1. uncovered (111) face of aluminum, C atom (in C8H10O2Ru; bonded to 2 H, C and Ru; one of 2 alike) of the adsorbed product of the step Ru(dmbd)(CO)3 → Ru(dmbd)(CO)2* + CO* (dmbd = 2,3-dimethylbutadiene), coverage 0.91 × 10¹⁴ cm⁻²: PBEsol ΔSCF on r2SCAN+rVV10 geometries (remark: not checked against measurements; the product may have lower forms) core-level C 1s binding-energy shift (relative to C bonded to 2 H, C and Ru in gaseous Ru(dmbd)(CO)3, after adding the adsorbate-free surface's work function) -1.56 eV
2. Mo(110), with half a layer of O in threefold hollows (2×1), C atom (in CH3AlCl; bonded to 3 H and Al) of reacted AlMe2Cl (split into CH3AlCl (on Mo and O) and CH3 (on Mo)), coverage 0.89 per nm²: r2SCAN ΔSCF on r2SCAN+rVV10 geometries (remark: not checked against measurements; other products may be lower; the hole is probably overscreened in this small cell) C 1s XPS chemical shift vs. gas-phase Al(CH3)2Cl (its C bonded to 3 H and Al), corrected by adding the work function of the surface without the adsorbate -0.78 eV, final-state (screening) part of the C 1s shift (relative to C bonded to 3 H and Al in gaseous AlMe2Cl, after adding the adsorbate-free surface's work function) -1.43 eV
3. hydroxylated α-Al2O3 (0001) facet with bridge-bonded OH at a surface concentration of 15.3/nm², C atom (bonded to 2 H, C and Al; one of 3 alike) of intact adsorbed AlEt3, coverage 0.73 × 10¹⁴ cm⁻²: PBEsol ΔSCF on r2SCAN+rVV10 geometries (remark: not checked against measurements) core-level shift (CLS) of C 1s relative to carbon bonded to 2 H, one C and one Al in the free AlEt3 molecule -1.79 eV
4. clean RuAl(110), C atom (in C11H22HfN3; bonded to H and 2 C) of reacted HfCp(NMe2)3 (split into C11H22HfN3 (on Al and Ru) and H (on Ru)), coverage 1.00 × 10¹⁴ cm⁻²: r2SCAN ΔSCF on r2SCAN+rVV10 geometries (remark: not checked against measurements; other products may be lower) core-level C 1s binding-energy shift (relative to C bonded to H, 2 C and Hf in gaseous HfCp(NMe2)3, after adding the adsorbate-free surface's work function) -1.38 eV, initial-state part of the C 1s shift (relative to C bonded to H, 2 C and Hf in gaseous HfCp(NMe2)3, after adding the adsorbate-free surface's work function) 1.32 eV, final-state (screening) part of the C 1s shift (relative to C bonded to H, 2 C and Hf in gaseous HfCp(NMe2)3, after adding the adsorbate-free surface's work function) -2.70 eV
5. hydroxylated monoclinic HfO2 (-111) facet with 2.3 terminal OH and 2.3 μ-OH groups per nm², C atom (in C5MoO5; bonded to O and Mo; C-O 1.15 Å, C-Mo 1.97 Å) of the adsorbed product of the step Mo(CO)6 → Mo(CO)5* + CO, coverage 0.76 × 10¹⁴ cm⁻²: r2SCAN ΔSCF on r2SCAN+rVV10 geometries (remark: not checked against measurements; the product may have lower forms) core-level C 1s binding-energy shift (relative to C bonded to O and Mo in gaseous hexacarbonylmolybdenum) -1.87 eV, initial-state part of the C 1s shift (relative to C bonded to O and Mo in gaseous hexacarbonylmolybdenum) -0.78 eV, final-state (screening) part of the C 1s shift (relative to C bonded to O and Mo in gaseous hexacarbonylmolybdenum) -1.09 eV
6. uncovered (0001) face of cobalt, C atom (in C6H5S; bonded to 2 C and S, and to Co of the surface) of reacted PhSH (split into C6H5S (on Co) and H (on Co)), coverage 1.19 × 10¹⁴ cm⁻²: PBEsol ΔSCF on r2SCAN+rVV10 geometries (remark: not checked against measurements; other products may be lower) core-level C 1s binding-energy shift (relative to C bonded to 2 C and S in gaseous PhSH, after adding the adsorbate-free surface's work function) -1.40 eV
7. nitrided SiO2 on the 4H-SiC{0001} faces, C atom (bonded to 1 O at 1.43 Å and 3 Si at 1.88 to 1.95 Å; bonded to the added O; 0.7 Å into the 4H-SiC from the interface at the C face (000-1) of 4H-SiC) at interstitial O (charge -2; 0.6 Å into the amorphous SiO2 from the interface at the C face (000-1) of 4H-SiC) in a stack: HSE06 ΔSCF (remark: atoms' shifts narrowly missed their lab check; one small model of the interface; a lower structure may be missing) C 1s core-level shift relative to the same atom in the defect-free structure -1.75 eV
8. dried amorphous SiO2 surface with strained, exposed Si and a free OH density of 1.4 nm⁻², C atom (bonded to 3 H and C) of intact adsorbed BuSH, coverage 0.69 × 10¹⁴ cm⁻²: HSE06 ΔSCF on r2SCAN+rVV10 geometries (remark: not checked against measurements; one small patch, and a learned potential made the glass; the surface is metastable, as it has a lower form) core-level C 1s binding-energy shift (relative to C bonded to 3 H and C in gaseous BuSH) -0.36 eV